Computed values

When near-surface Cl diffusion into the Si-terminated C54-TiSi2(111) slab (axes a < b < c, 1.5 Cl atoms/nm², from its most stable site on the surface to that 2.15 to 4.3 Å deep) is calculated with BEEF-vdW + harmonic transition-state theory on rescaled rev-vdW-DF2 geometries and vibrations (remark: not checked against measurements; the clean surface is partly reconstructed; the saddle leads to a state with a displaced host atom), the log10 of the rate constant in s⁻¹ (200 °C) is -44.2, the log10 of the rate constant in s⁻¹ (300 °C) is -34.4 and the log10 of the rate constant in s⁻¹ (400 °C) is -27.5.

We ran r2SCAN+rVV10 + harmonic transition-state theory on rescaled rev-vdW-DF2 geometries and vibrations on inward diffusive transport of Cl at the mixed Al–Ni termination of NiAl(110) (Cl coverage 1.4 nm⁻², inward, lowest-energy surface site → lowest-energy site at 2.15–4.3 Å depth) (remark: not checked against measurements; the saddle leads to a state with a displaced host atom) and found that its log10 of the rate constant in s⁻¹ (200 °C) is -68.4, its log10 of the rate constant in s⁻¹ (300 °C) is -54.4 and its log10 of the rate constant in s⁻¹ (400 °C) is -44.5.

We ran RPBE + harmonic transition-state theory on rescaled rev-vdW-DF2 geometries and vibrations on inward diffusion of N at the Mo(111) surface (the most weakly bound atom of an adsorbed layer of 5.8 N atoms/nm² (3 per cell), with the others left on the surface, from its most stable site up to 2.15 Å deep to that 2.15 to 4.3 Å deep) (remark: not checked against measurements) and found that its log10 of the rate constant in s⁻¹ (200 °C) is -2.9, its log10 of the rate constant in s⁻¹ (300 °C) is -0.1 and its log10 of the rate constant in s⁻¹ (400 °C) is 1.8.

We ran r2SCAN+rVV10 + harmonic transition-state theory on rescaled rev-vdW-DF2 geometries and vibrations on diffusion of subsurface P toward the Si-terminated IrSi(011) surface (b < a < c, P coverage 1.3 nm⁻², from the lowest-energy site at 2.15–4.3 Å depth to that at ≤ 2.15 Å) (remark: not checked against measurements; a whole plane shifted sideways, so it may depend on the slab's size; the saddle leads to a state with a displaced host atom) and found that its log10 of the rate constant in s⁻¹ (200 °C) is 3.3, its log10 of the rate constant in s⁻¹ (300 °C) is 5.0 and its log10 of the rate constant in s⁻¹ (400 °C) is 6.2.

We ran BEEF-vdW + harmonic transition-state theory on rescaled rev-vdW-DF2 geometries and vibrations on O migration at W(110) (toward the bulk) (most weakly bound O adatom at a coverage of 5.3 atoms/nm² (3 per cell), the rest remaining adsorbed, from its most stable surface site to its most stable subsurface site within 2.15 Å of the surface) (remark: not checked against measurements; the saddle leads to a state with another adatom moved) and found that its log10 of the rate constant in s⁻¹ (200 °C) is -32.6, its log10 of the rate constant in s⁻¹ (300 °C) is -24.7 and its log10 of the rate constant in s⁻¹ (400 °C) is -19.1.

When inward diffusive transport of P at the mixed Si–Ti termination of Ti5Si3(0001) (2.1 P atoms/nm², from the lowest-energy site within 2.15 Å below the surface to the lowest-energy site at a depth of 2.15–4.3 Å) is calculated with r2SCAN+rVV10 + harmonic transition-state theory on rescaled rev-vdW-DF2 geometries and vibrations (remark: not checked against measurements; the slab may have a lower magnetic state), the log10 of the rate constant in s⁻¹ (200 °C) is -25.9, the log10 of the rate constant in s⁻¹ (300 °C) is -19.1 and the log10 of the rate constant in s⁻¹ (400 °C) is -14.3.

We ran transition-state theory on r2SCAN+rVV10 on the reaction Nb-O + NH3 → Nb-NH2 + H-O of one molecule with one Nb-O bond in Nb2O5 in the amorphous state (for one 3.39 Å Nb–O bond chosen for its low-energy transition state, attacked Nb coordinated by 5 O, leaving O by 2 Nb, Nb–O–Nb angles 113° and 134° to that bond) (remark: not checked against measurements; a learned potential made the glass; other bonds change too; the search is unsure in glasses with a metal; includes the molecule's move from another atom, where it may react more easily; the attacked bond doesn't fully break; no tunnelling or back reaction) and found that its log10 of the rate constant in s⁻¹ (once the molecule is beside the bond, 400 °C) is 6.2 and its log10 of the rate constant in s⁻¹ (once the molecule is beside the bond, 900 °C) is 9.1.

We ran r2SCAN+rVV10 + harmonic transition-state theory on rescaled rev-vdW-DF2 geometries and vibrations on outward H diffusion at the (111) surface of ferromagnetic Ni (adsorbed hydrogen at 10.5 atoms/nm² (5 per cell), the least strongly bound atom going from its preferred site ≤2.15 Å deep to its preferred surface site, co-adsorbates left on the surface, classical hopping without tunneling) (remark: not checked against measurements) and found that its log10 of the rate constant in s⁻¹ (200 °C) is 9.9, its log10 of the rate constant in s⁻¹ (300 °C) is 10.4 and its log10 of the rate constant in s⁻¹ (400 °C) is 10.8.

When upward diffusion of subsurface hydrogen at the Al/Ru-terminated (110) facet of RuAl (1.3 H atoms/nm², from the most stable subsurface site within 2.15 Å of the surface to the most stable surface site, tunneling neglected) is calculated with r2SCAN+rVV10 + harmonic transition-state theory on rescaled rev-vdW-DF2 geometries and vibrations (remark: not checked against measurements; the slab may have a lower magnetic state; almost no barrier, so only a formal rate), the log10 of the rate constant in s⁻¹ (200 °C) is 13.0, the log10 of the rate constant in s⁻¹ (300 °C) is 13.1 and the log10 of the rate constant in s⁻¹ (400 °C) is 13.1.

When fluorine outdiffusion at the rhodium (100) surface (1.7 F nm⁻², emergence from the most stable subsurface site (2.15–4.3 Å deep) to the most stable surface site) is calculated with rev-vdW-DF2 + harmonic transition-state theory (remark: not checked against measurements; the saddle leads to a state with a displaced host atom), the log10 of the rate constant in s⁻¹ (200 °C) is 12.8, the log10 of the rate constant in s⁻¹ (300 °C) is 12.8 and the log10 of the rate constant in s⁻¹ (400 °C) is 12.9.

We ran BEEF-vdW + harmonic transition-state theory on rescaled rev-vdW-DF2 geometries and vibrations on H migration at Ru(10-11) (toward the bulk) (most weakly bound H of a 15.1 atoms/nm² adlayer (10 per cell), others left on the surface, from its most stable surface site to the most stable site up to 2.15 Å deep, no tunneling) (remark: not checked against measurements; the saddle leads to a state with another adatom moved) and found that its log10 of the rate constant in s⁻¹ (200 °C) is -0.7, its log10 of the rate constant in s⁻¹ (300 °C) is 1.7 and its log10 of the rate constant in s⁻¹ (400 °C) is 3.4.

We ran transition-state theory on r2SCAN+rVV10 on the reaction S-S + H2O → S-OH + H-S of one molecule with one S-S bond in GeS2 in the amorphous state (single S–S bond (2.06 Å) chosen for a low TS energy, attacked S with 1 S and 1 Ge neighbours, leaving S with 1 S and 1 Ge neighbours at an angle of 106° to the bond) (remark: not checked against measurements; a learned potential made the glass; other bonds change too; may be several orders of magnitude too high; no tunnelling or back reaction) and found that its log10 of the rate constant in s⁻¹ (once the molecule is beside the bond, 25 °C) is -22.7 and its log10 of the rate per bond in s⁻¹ (in equilibrium with the gas at 1 bar, 25 °C) is -26.0.

We ran RPBE + harmonic transition-state theory on rescaled rev-vdW-DF2 geometries and vibrations on oxygen outdiffusion at the palladium (111) surface (subsurface (up to 2.15 Å deep) → surface, most stable site of each, for the weakest-bound O at 5.0 atoms/nm² (3/cell), others still adsorbed) (remark: not checked against measurements) and found that its log10 of the rate constant in s⁻¹ (200 °C) is 12.3, its log10 of the rate constant in s⁻¹ (300 °C) is 12.4 and its log10 of the rate constant in s⁻¹ (400 °C) is 12.5.

We ran transition-state theory on r2SCAN+rVV10 on the reaction Ti-O + NH3 → Ti-NH2 + H-O of one molecule with one Ti-O bond in TiSi2O6 in the amorphous state (one site selected for low TS energy, d(Ti–O) = 1.82 Å, ∠Ti–O–Si = 140°, attacked Ti with 6 O neighbors, leaving O with 1 Si and 1 Ti) (remark: not checked against measurements; a learned potential made the glass; other bonds change too; the search is unsure in glasses with a metal; includes the molecule's move from another atom, where it may react more easily; the attacked bond doesn't fully break; no tunnelling or back reaction) and found that its log10 of the rate constant in s⁻¹ (once the molecule is beside the bond, 400 °C) is 4.5 and its log10 of the rate constant in s⁻¹ (once the molecule is beside the bond, 900 °C) is 7.8.

When upward diffusion of subsurface fluorine at the Ni/Si-terminated (010) facet of NiSi (lattice parameters ordered b < a < c, most weakly bound atom from the F adlayer of 5.2 atoms nm⁻² (3 per cell), remaining adatoms untouched on the surface, moving from its lowest-energy site at 2.15–4.3 Å depth to its lowest-energy site at 0–2.15 Å depth) is calculated with rev-vdW-DF2 + harmonic transition-state theory (remark: not checked against measurements; a whole plane shifted sideways, so it may depend on the slab's size), the log10 of the rate constant in s⁻¹ (200 °C) is 3.3, the log10 of the rate constant in s⁻¹ (300 °C) is 4.9 and the log10 of the rate constant in s⁻¹ (400 °C) is 6.1.

When H diffusion into the stepped Ir(211) surface (most weakly bound H of a 15.1 atoms/nm² adlayer (11 per cell), others left on the surface, from its most stable surface site to the most stable site up to 2.15 Å deep, no tunneling) is calculated with BEEF-vdW + harmonic transition-state theory on rescaled rev-vdW-DF2 geometries and vibrations (remark: not checked against measurements; a lower route may have been missed), the log10 of the rate constant in s⁻¹ (200 °C) is -0.5, the log10 of the rate constant in s⁻¹ (300 °C) is 1.9 and the log10 of the rate constant in s⁻¹ (400 °C) is 3.5.

When F out-diffusion at the Si-terminated tetragonal WSi2(112) surface (subsurface (up to 2.15 Å deep) → surface, most stable site of each, for the weakest-bound F at 4.8 atoms/nm² (4/cell), others still adsorbed) is calculated with BEEF-vdW + harmonic transition-state theory on rescaled rev-vdW-DF2 geometries and vibrations (remark: not checked against measurements; a host atom moved far off its site; the saddle leads to a state with another adatom moved), the log10 of the rate constant in s⁻¹ (200 °C) is 3.2, the log10 of the rate constant in s⁻¹ (300 °C) is 4.9 and the log10 of the rate constant in s⁻¹ (400 °C) is 6.1.

We ran rev-vdW-DF2 + harmonic transition-state theory on near-surface C diffusion into the Si-terminated ZrSi2(021) slab (axes c < a < b, 1.6 C atoms/nm², from the most stable surface site to the most stable site within 2.58 Å below the surface) (remark: not checked against measurements) and found that its log10 of the rate constant in s⁻¹ (200 °C) is -4.8, its log10 of the rate constant in s⁻¹ (300 °C) is -1.7 and its log10 of the rate constant in s⁻¹ (400 °C) is 0.5.

We ran transition-state theory on r2SCAN+rVV10 on the reaction Si-Si + HCl → Si-Cl + H-Si of one molecule with one Si-Si bond in glassy SiO_x at x = 1.75 (Si40O70 structural model) (one bond selected for low TS energy, r = 2.35 Å, CN(attacked Si) = 3 O + 1 Si, CN(leaving Si) = 3 O + 1 Si, angles to the bond at the leaving atom 102°, 103° and 132°) (remark: not checked against measurements; the glass is a bond-switching model; may be several orders of magnitude too high; the highest of 2 saddles; no tunnelling or back reaction) and found that its log10 of the rate constant in s⁻¹ (once the molecule is beside the bond, 25 °C) is -9.3 and its log10 of the rate per bond in s⁻¹ (in equilibrium with the gas at 1 bar, 25 °C) is -10.6.

We ran transition-state theory on r2SCAN+rVV10 on the reaction Ge-Ge + HCl → Ge-Cl + H-Ge of one molecule with one Ge-Ge bond in GeSe in the amorphous state (representative site, Ge–Ge bond 2.5 Å, attacked Ge bound to 3 Se and 1 Ge, leaving Ge bound to 4 Ge at 82°, 107° and 112° to the bond) (remark: not checked against measurements; a learned potential made the glass; other bonds change too; may be several orders of magnitude too high; no tunnelling or back reaction) and found that its log10 of the rate constant in s⁻¹ (once the molecule is beside the bond, 25 °C) is -3.9 and its log10 of the rate per bond in s⁻¹ (in equilibrium with the gas at 1 bar, 25 °C) is -21.2.

We ran rev-vdW-DF2 + harmonic transition-state theory on inward diffusion of F at the Al-terminated θ-CuAl2(001) surface (the most weakly bound atom of an adsorbed layer of 5.5 F atoms/nm² (4 per cell), with the others left on the surface, from its most stable site on the surface to that up to 2.15 Å deep) (remark: not checked against measurements; the saddle leads to a state with another adatom moved) and found that its log10 of the rate constant in s⁻¹ (200 °C) is -7.1, its log10 of the rate constant in s⁻¹ (300 °C) is -3.7 and its log10 of the rate constant in s⁻¹ (400 °C) is -1.3.

We ran RPBE + harmonic transition-state theory on rescaled rev-vdW-DF2 geometries and vibrations on outward diffusion of F at the Ru/Si-terminated CsCl-type RuSi(110) surface (1.4 F nm⁻², initial state: lowest-energy site 2.15–4.3 Å deep, final state: lowest-energy site ≤ 2.15 Å deep) (remark: not checked against measurements; the shallow and deep sites lie at nearly one depth; rough, as the saddle is mainly a motion of other atoms) and found that its log10 of the rate constant in s⁻¹ (200 °C) is 11.7, its log10 of the rate constant in s⁻¹ (300 °C) is 11.9 and its log10 of the rate constant in s⁻¹ (400 °C) is 12.1.

When the reaction Zn-O + NH3 → Zn-NH2 + H-O of one molecule with one Zn-O bond in ZnSnO3 in the amorphous state (for one 1.92 Å Zn–O bond chosen for a low-energy transition state, attacked Zn bonded to 4 O, leaving O bonded to 2 Zn and 1 Sn at 123° and 125° to that bond) is calculated with transition-state theory on r2SCAN+rVV10 (remark: not checked against measurements; a learned potential made the glass; other bonds change too; the search is unsure in glasses with a metal; includes the molecule's move from another atom, where it may react more easily; rough, as the saddle's unstable mode wasn't resolved; the attacked bond doesn't fully break; no tunnelling or back reaction), the log10 of the rate constant in s⁻¹ (once the molecule is beside the bond, 400 °C) is 7.9 and the log10 of the rate constant in s⁻¹ (once the molecule is beside the bond, 900 °C) is 10.2.

We ran RPBE + harmonic transition-state theory on rescaled rev-vdW-DF2 geometries and vibrations on H migration at Cu(100) (toward the bulk) (most weakly bound H of a 15.4 atoms/nm² adlayer (9 per cell), others left on the surface, from its most stable surface site to the most stable site up to 2.15 Å deep, no tunneling) (remark: not checked against measurements; a lower minimum on the outer side makes the barrier from there higher; rough, as the saddle is mainly a motion of other atoms; the saddle leads to a state with another adatom moved) and found that its log10 of the rate constant in s⁻¹ (200 °C) is 10.5, its log10 of the rate constant in s⁻¹ (300 °C) is 11.0 and its log10 of the rate constant in s⁻¹ (400 °C) is 11.3.

We ran r2SCAN+rVV10 + harmonic transition-state theory on rescaled rev-vdW-DF2 geometries and vibrations on chlorine outdiffusion at the titanium (0001) surface (θ_Cl = 1.9 nm⁻², IS: lowest subsurface minimum at depth ≤ 2.15 Å, FS: lowest on-surface minimum) (remark: not checked against measurements; magnetic, but relaxed without spin) and found that its log10 of the rate constant in s⁻¹ (200 °C) is 11.0, its log10 of the rate constant in s⁻¹ (300 °C) is 11.3 and its log10 of the rate constant in s⁻¹ (400 °C) is 11.6.

We ran transition-state theory on r2SCAN+rVV10 on the reaction Si-C + CH3OH → Si-OCH3 + H-C of one molecule with one Si-C bond in hydrogenated amorphous silicon carbide (SiC:H) with 42% H (modelled as Si40C44H60) (at one 1.88 Å bond picked for a low transition state, with the attacked Si bonded to 4 C, and the leaving C to 4 Si at angles of 85°, 119° and 137° to the bond) (remark: not checked against measurements; the glass is a bond-switching model; other bonds change too; may be several orders of magnitude too high; the attacked bond doesn't fully break; no tunnelling or back reaction) and found that its log10 of the rate constant in s⁻¹ (once the molecule is beside the bond, 25 °C) is -8.4 and its log10 of the rate per bond in s⁻¹ (in equilibrium with the gas at 1 bar, 25 °C) is -13.4.